First-principles data

* H* on Si-terminated tetragonal MoSi₂(112) pre-covered with 7.3 H nm⁻², surface cell area 1.65 nm²: RPBE//rev-vdW-DF2 (remark: the same calculation in rev-vdW-DF2 missed its lab check on clean surfaces; the clean surface's cell may differ in width) E_ads − E_ads(clean surface), positive if weaker 0.31 eV
* CH₂OH* on C₆H₆-precovered Mo(110), 1.7 C₆H₆ nm⁻², surface cell area 1.75 nm²: r2SCAN+rVV10//rev-vdW-DF2 (remark: the same calculation in rev-vdW-DF2 missed its lab check on clean surfaces; the clean surface's cell may differ in width) E_ads − E_ads(clean surface), positive if weaker 0.08 eV
* SiH₂Cl on the Si-terminated RhSi(011) surface (MnP type, axes b < a < c) with a precoverage of 12.6 Si per nm², surface cell area 1.58 nm²: RPBE//rev-vdW-DF2 (remark: the same calculation in rev-vdW-DF2 missed its lab check on clean surfaces; an adsorbed state may be short-lived; the search may have missed a lower arrangement of the layer) E_ads − E_ads(clean surface), positive if weaker 0.39 eV
* SiH₃Cl adsorbed on the Si-terminated (101̄2) face of NbSi₂ after preadsorption of 7.8 CH₃O species per nm², surface cell area 1.53 nm²: optB88-vdW//rev-vdW-DF2 (remark: the same calculation in rev-vdW-DF2 missed its lab check on clean surfaces; the surface itself rearranges; an adsorbed state may be short-lived; it may split as it lands; it binds differently on the clean surface) E_ads − E_ads(clean surface), positive if weaker 0.51 eV
* Ni(CH₂CHCH₂)₂ adsorbed on the (110) face of NiAl terminated by both aluminum and nickel and already bearing 22.4 nickel adatoms per square nanometer, surface cell area 0.94 nm²: r2SCAN+rVV10//rev-vdW-DF2 (remark: the same calculation in rev-vdW-DF2 missed its lab check on clean surfaces; the surface itself rearranges; may include the slab's own magnetism; the layer rearranges into a higher form than its reference, and a lower one may exist; an adsorbed state may be short-lived; it binds differently on the clean surface) E_ads − E_ads(clean surface), positive if weaker -2.49 eV
* AlH3(N(CH3)3) adsorbed on Al-terminated RuAl(100) precovered with 1.9 chd per nm², 1.61 nm² cell, chd: 1,3-cyclohexadiene: RPBE//rev-vdW-DF2 (remark: the same calculation in rev-vdW-DF2 missed its lab check on clean surfaces; the clean surface's cell may differ in width) E_ads − E_ads(clean surface), positive if weaker 0.12 eV
* Ni(dmap) adsorbed on Ni/Si-terminated NiSi(111) precovered with 10.4 O per nm², 1.54 nm² cell, dmap: 1-dimethylamino-2-propoxide: optB88-vdW//rev-vdW-DF2 (remark: the same calculation in rev-vdW-DF2 missed its lab check on clean surfaces; the surface itself rearranges; the layer rearranges into a lower form than its reference; the layer has a lower arrangement that the search missed; may include a further rebuilding of the surface; the clean surface's cell may differ in width; it binds differently on the clean surface) E_ads − E_ads(clean surface), positive if weaker -0.03 eV
* SiH₃ adsorbate on CoSi₂(111) (Si termination) precovered with diisopropyl-diazabutadiene at 0.7 nm⁻², 1.49 nm² cell, iPr-dad: 1,4-diisopropyl-1,4-diazabutadiene: rev-vdW-DF2 (remark: this method missed its lab check on clean surfaces; the clean surface's cell may differ in width) E_ads − E_ads(clean surface), positive if weaker -0.10 eV